| Compound | Functional | Distance to the nearest Au atom (at the easiest hop's saddle) [Å] | Height above the clean surface's outermost atom (at the easiest hop's saddle) [Å] | Bader charge (at the easiest hop's saddle) [e] | Magnitude of its Hirshfeld spin moment (at the easiest hop's saddle) [μB] |
|---|---|---|---|---|---|
| isolated Pt adatom on Au(111) | r²SCAN+rVV10 | 2.56 | 1.80 | -0.15 | 0.00 |